Computed values

With r2SCAN on HSE06 geometries, we obtain for the point defect Va_As in zinc-blende GaAs (charge +2, spin 1/2, about C3v symmetry, nucleus: As with 4 Ga at 2.45 to 2.46 Å, 6.03 Å from the atom with the most spin, mean of 6 alike) (remark: this charge is never the stable one; the sign means little, as η is near 1) an arsenic-75 quadrupolar coupling constant CQ of 9.09 MHz.